First-principles data

Ru/o-HfO2/Ru stack in short circuit ((111)-oriented Pca2_1 film, (0001)-oriented metal), 6 cation planes thick, hcp Ru strained to fit the film, abrupt single-domain model, polarization counted from cubic fluorite, with 1/2 N added for each outermost cation at its top interface, polarized toward the top interface, at the interface that the polarization points toward; r²SCAN+rVV10 (remark: not checked against measurements); surface density of contacts between the film's N and the electrode's Ru: 13.4 per nm²; minimum N(film)–Ru(electrode) interatomic distance d_min: 1.91 angstrom; average length of interfacial contacts between N atoms of the film and Ru atoms of the electrode: 2.01 angstrom; surface density of contacts between the film's O and the electrode's Ru: 6.7 per nm²; minimum O(film)–Ru(electrode) interatomic distance d_min: 2.19 angstrom; average length of interfacial contacts between O atoms of the film and Ru atoms of the electrode: 2.20 angstrom
bixbyite O3Y2, complex formed by a Hf-on-Y substitution and a Ge-on-Y substitution, lowest-energy structure taken separately for each charge; r2SCAN meta-GGA (remark: not checked against measurements); minimum principal component of the elastic dipole tensor for q = 0 (positive = expansive): -8.7 eV; middle principal value of the elastic dipole tensor P_ij at q = 0 (positive = expands the crystal): -2.4 eV; largest principal value of the elastic dipole tensor in charge state 0 (positive for lattice expansion): -0.9 eV
the reaction CoCp(CO)2* → Co(cyclo[CCHCHCHCH])(CO)2* + H* on Co/Si-terminated CoSi2(110); harmonic transition-state theory on r²SCAN+rVV10//rev-vdW-DF2 (remark: the same calculation in rev-vdW-DF2 missed its lab check on barriers; it probably has a faster way to split); 200 °C forward rate constant, log10(k/s⁻¹): 4.2; 300 °C forward rate constant, log10(k/s⁻¹): 5.8; 400 °C forward rate constant, log10(k/s⁻¹): 7.0; log10 of the reverse rate constant in s⁻¹ at 300 °C, per site at unit coverages: 0.5; log10 of the reactive uptake coefficient per gas-surface collision at T = 300 °C: 0.0
Br transfer from adsorbed SiHBr3 to the Si/Ti-terminated C54-TiSi2(131) surface (unit cell with a < b < c) to give SiHBr2* and Br*; harmonic transition-state theory on optB88-vdW//rev-vdW-DF2 (remark: the same calculation in rev-vdW-DF2 missed its lab check on barriers; it probably has a faster way to split; further bonds break past the saddle); 200 °C forward rate constant, log10(k/s⁻¹): 12.9; 300 °C forward rate constant, log10(k/s⁻¹): 12.9; 400 °C forward rate constant, log10(k/s⁻¹): 12.9; log10 of the reverse rate constant in s⁻¹ at 300 °C, per site at unit coverages: -7.6; log10 of the reactive uptake coefficient per gas-surface collision at T = 300 °C: 0.0
cleavage of the Ge-H bond of GeH2(SiH3)-H (a cluster model of SiGe) by OH⁻ with N(CH3)4⁺ in aqueous solution, direct mechanism with no adduct intermediate, 3 additional explicit waters, preformed etchant complex at 1 mol/L; r²SCAN-D4/SMD//B3LYP-D4 (remark: this method missed its lab check; no saddle was found, so a constrained structure stands in for it); Gibbs free energy of the first transition state (Ge-O bond formation and Ge-H bond cleavage) relative to the separated reactants at 25 °C: 121.9 kJ/mol
the transition state of the gas-phase protolysis Ta(NH2)3I2 + NH3 → Ta(NH2)4I + HI, singlet path; ωB97X-D3(BJ); r_H–I (forming bond): 1.70 angstrom; H–I Mayer bond order (forming bond): 0.79
4% biaxially tensile-strained free-standing ML 2H-WS2 containing one F_S defect; HSE06 hybrid DFT (remark: a lower bound, as the guest's own compounds aren't counted; not checked against measurements); neutral dopant formation energy in W-rich conditions with F2(g) as the F reference: -1.15 eV; neutral dopant formation energy in S-rich conditions with F2(g) as the F reference: 0.14 eV
substitution of C5H8NO2⁻ for H2O in aqueous [Ce(H2O)8]³⁺ to form [Ce(C5H8NO2)(H2O)7]²⁺, ligand, in any protonation state: L-prolinate; PBE0-D3(BJ)/SMD//B3LYP-D4 with no outer waters (remark: the same calculation in ωB97M-V/SMD missed its lab check; the method's mean absolute error on like measurements is 10.0 log units); common logarithm of the equilibrium binding constant at 25 °C: 8.0
Sr and Ge co-doped wurtzite AlN (4.17% and 4.17% of cation sites, respectively), no applied stress, one quasirandom Al44Sr2Ge2N48 supercell, single-domain homogeneous reversal by way of the h-BN-type structure; DFT-LDA (remark: the same calculation in r2SCAN+rVV10 missed its lab check; real films switch at far lower fields); intrinsic coercive field from the maximum slope of the switching path, forward: 31.0 MV/cm; intrinsic coercive field from max. dE/dP along the path, backward switching: 31.6 MV/cm
gaseous Mg(vinyl)2, name: divinylmagnesium; G0W0@ωB97X-D3(BJ)//ωB97X-D3(BJ); binding energy of the occupied level numbered 1 from the HOMO, degenerate sets counted once: 9.3 eV
SiTi (Pnma), Mn-on-Si substitution, chemical potentials bounded by the elemental phases or spontaneous vacancy formation, competing compounds not considered; optB86b-vdW on r²SCAN geometries (remark: not checked against measurements); defect formation energy of dissolved Mn, Ti-rich chemical potentials, bulk Mn reference: 0.37 eV; defect formation energy of dissolved Mn, Si-rich chemical potentials, bulk Mn reference: 1.91 eV
2H-Se2W, complex formed by a Mo-on-W substitution and a Cl-on-Se substitution, 2H polytype, at the measured lattice, charge +1, Cs symmetry, local vibrational mode: the only one; HSE06 hybrid DFT; harmonic frequency: 343 cm⁻¹
Na and Sc co-doped wurtzite ZnO (8.33% and 8.33% of cation sites, respectively), fully relaxed, single Zn40Na4Sc4O48 SQS, single domain; DFT-LDA (remark: not checked against measurements); e33 piezoelectric coefficient: 1.44 C m⁻²; e31 piezoelectric coefficient: -0.64 C m⁻²; e15 piezoelectric coefficient: -0.46 C m⁻²; e31,eff of a substrate-clamped thin film: -1.54 C m⁻²
indium gallium oxide (amorphous, 1 In per 2 Ga), Ga atom (bonded to 4 O; 2.49 Å from the defect) at interstitial H (charge -1; as H on metal; nearest metals In at 1.8 Å, Ga at 2.3 Å, Ga at 2.5 Å, In at 3.0 Å and In at 3.1 Å); LAK on r²SCAN geometries (remark: such values missed their lab check; a learned potential made the glass; usually not the lowest form at this charge); gallium-71 quadrupolar coupling C_Q: 19.8 MHz
reaction Mo(CH2CHCH2)Cp(CO)2* → Mo(CH2CCH2)Cp(CO)2* + H* on Mo(321) precovered with 10.8 O per nm², A = 1.67 nm²; harmonic transition-state theory on RPBE//rev-vdW-DF2 (remark: an adsorbed state may be short-lived; it may split as it lands; may be too fast, as any rise to the separated fragments isn't counted; the reactant is unbound in this method, so this means little); 200 °C forward rate constant, log10(k/s⁻¹): -5.3; 300 °C forward rate constant, log10(k/s⁻¹): -2.2; 400 °C forward rate constant, log10(k/s⁻¹): 0.0
amorphous In-Ga-Zn oxide (In:Ga:Zn = 3:2:1), Ga atom (neighbours O at 1.85, 1.85, 1.86 and 1.89 Å; nearest metal Ga at 3.21 Å; 2.63 Å from the defect) at interstitial H (charge +1; as a hydroxyl; nearest metals Zn at 2.4 Å, In at 2.5 Å, Zn at 2.5 Å, Ga at 2.6 Å and Zn at 2.7 Å); r²SCAN ΔSCF (remark: not checked against measurements; a learned potential made the glass; without the cell's charged background, about 0.2 eV higher per unit of positive charge); Ga 2p core-level shift (CLS) from the mean Ga binding energy in the pristine film: 0.26 eV
substitutional Ag on the Ta site 0.9 Å below the N-terminated ε-TaN(10-11) surface; BEEF-vdW on rescaled rev-vdW-DF2 geometries (remark: the same calculation in rev-vdW-DF2 missed its lab check on pure metals; a host atom moved far off its site); substitution energy E_sub (Ag on the Ta site, elemental solid reference states): 2.42 eV; segregation energy relative to the equivalent site 3.3 Å below the surface (negative if this site is favored): -2.29 eV
CdTe (F-43m) with Cu on 3.12% of the Cd sites (4.5×10²⁰ cm⁻³), periodic array of neutral dopants, at the undoped r2SCAN+rVV10 lattice, no spin-orbit coupling; TASK on r²SCAN geometries (remark: not checked against measurements); percentage contribution of copper to the conduction band minimum (CBM): 0.9 %; minority-spin CBM minus majority-spin CBM: 0.000 eV
indium zinc oxide (amorphous, 2 In per 1 Zn), In atom (neighbours O at 2.14, 2.14, 2.15, 2.20, 2.29 and 2.31 Å; nearest metal Zn at 2.98 Å; 2.65 Å from the defect) at interstitial H (charge +1; as a hydroxyl; nearest metals Zn at 2.4 Å, In at 2.5 Å, In at 2.6 Å, In at 2.7 Å and Zn at 2.8 Å); HSE06 ΔSCF on r²SCAN geometries (remark: not checked against measurements; a learned potential made the glass; without the cell's charged background, about 0.2 eV higher per unit of positive charge); In 3d core-level shift (CLS) from the mean In binding energy in the pristine film: 0.11 eV
an O dangling bond (backed by one Si) with F in place of the O near the interface of SiO2 on Si0.5Ge0.5(001) strained to Si, 5.5 Å into the amorphous SiO2 from interface 1; HSE06 hybrid DFT (remark: one site in one model; not checked against measurements); reaction energy for passivation exchanging atoms with gas-phase F2 and O2, Fermi level at mid-gap of Si0.5Ge0.5, exothermic negative: -2.81 eV
Si3Ge (P-4m2) doped with selenium to 7.5×10²⁰ cm⁻³ (2.08% of the silicon sites), ordered alloy, charge-neutral dopants repeated periodically, Si_2Ge_2-coordinated site, cell at the pristine-host r2SCAN lattice, site symmetry mm2 (C2v), spin-orbit omitted; r2SCAN meta-GGA (remark: not checked against measurements; another form is close in energy, and other methods may prefer it; its carriers are neither clearly free nor bound); energy of the conduction valley at 0.33 of the way from Γ to Z relative to the band edge in the undoped host: 0.189 eV; doping-induced change in the separation from the CB minimum of the conduction valley at 0.33 along Γ→Z: -0.186 eV
B2Zr (P6/mmm), structure type AlB2, tensile axis ∥ [10-10], other σ_ij = 0; r2SCAN meta-GGA (remark: not checked against measurements); engineering tensile strain at peak stress: 10 %
an extra B atom in amorphous TaN, in one cell, at the most stable site, with nearby atoms Ta 2.18, Ta 2.21, Ta 2.21, Ta 2.25, Ta 2.30, Ta 2.37 Å away; r2SCAN meta-GGA (remark: a most stable site has a host atom moved to another place, and a lower one may have been missed; a learned potential made the glass); Bader charge Q_B of boron: -1.64 e; partial atomic volume Ω_B (rough estimate): 7.7 Å³; greatest distance moved by a host atom (one of the nitrogen atoms): 2.96 angstrom
amorphous In-Ga-Zn oxide (In:Ga:Zn = 3:1:1), Ga atom (bonded to 5 O; 3.82 Å from the defect) at an O vacancy holding two H (charge 0; as two H on metals; the missing O was bonded to 1 In and 2 Ga; nearest metals Ga at 2.0 Å, Ga at 2.2 Å, In at 2.7 Å, In at 3.4 Å and In at 3.6 Å); LAK on r²SCAN geometries (remark: such values missed their lab check; a learned potential made the glass; the sign means little, as η is near 1); gallium-71 quadrupolar coupling C_Q: 17.7 MHz
pristine Ru(0001), band of the antisymmetric C-H stretch of CH3 bonded to Ru and Si (2 modes per cell) at the reacting site before the step Cl* + SiMe3* → SiMe3Cl (earlier: SiMe3Cl dissociates at its bond to Cl), simulation cell of 1.0 nm²; rev-vdW-DF2 (remark: not checked against measurements); out-of-plane IR intensity per cell: 0.2 km/mol
glassy In2O3, O atom (bonded to 3 In; 3.46 Å from the defect) at two interstitial H from a split H2 (charge 0; as one H on metal and a hydroxyl; the metals nearest to either H are In at 1.7 Å, In at 2.7 Å, In at 2.8 Å, In at 2.9 Å and In at 3.2 Å); HSE06 on r²SCAN geometries (remark: such values missed their lab check; a learned potential made the glass; includes a lasting rearrangement of the glass); C_Q (e²qQ/h) of ¹⁷O: 6.66 MHz
pristine (10-10) facet of β-phase Si3N4, Al atom (in CH3Al; bonded to C, and to 3 N of the surface) of reacted AlMe3 (split into CH3Al (on N) and 2 × CH3 (on Si)), coverage = 0.76/nm2; r²SCAN on r²SCAN+rVV10 geometries (remark: other products may be lower); Bader atomic charge q(Al) in the electronic ground state: 2.34 e; net Bader charge of the core-ionized aluminum atom, core-hole charge included: 2.53 e; adsorbate's uptake of Bader electrons in response to core ionisation (overstates the charge transfer): 0.46
SiCl4 adsorbed on Ni/Si-terminated NiSi(111) precovered with 0.6 iPr-dad per nm², 1.54 nm² cell, iPr-dad: 1,4-diisopropyl-1,4-diazabutadiene; optB88-vdW//rev-vdW-DF2 (remark: the same calculation in rev-vdW-DF2 missed its lab check on clean surfaces); energy of adsorption (negative = exothermic): -0.66 eV
hfac loss from BOC(CF3)(CHC(CF3)(O))* to give B* and hfac* on Rh(100), hfac: hexafluoroacetylacetonate; optB88-vdW//rev-vdW-DF2 (remark: the same calculation in rev-vdW-DF2 missed its lab check); forward activation barrier from the adsorbed reactant: 1.08 eV
BeO in the wurtzite structure, stress-free, uniform polarization reversal through the layered hexagonal structure; r2SCAN meta-GGA (remark: not checked against measurements; the saddle didn't fully converge); energy barrier to polarisation reversal, ΔE_b: 273.0 meV per formula unit
cubic O3Sc2, Ni-on-Sc substitution, substitutional site 8a, coordination number 6 with O ligands, mean bond length at the site 2.12 Å; r2SCAN meta-GGA; Bader charge on Ni for defect charge state q = +1: 1.57 e; Bader charge on Ni for defect charge state q = 0: 1.46 e; Bader charge on Ni for defect charge state q = -1: 1.30 e; Bader charge on Ni for defect charge state q = -3: 0.25 e
As vacancy near where Al2O3 meets the cation-terminated (001) face of In0.5Ga0.5As, 4.9 Å into the In0.5Ga0.5As from interface 1, the upper cation-terminated (001) face of In0.5Ga0.5As against Al2O3, at a site bonded to 2 Ga + 2 In, Fermi level at the VBM of In0.5Ga0.5As, against grey As; HISS (remark: one site in one model; the defect moves or rebonds away from this site; not checked against measurements); formation energy of the -3 charge state: 7.03 eV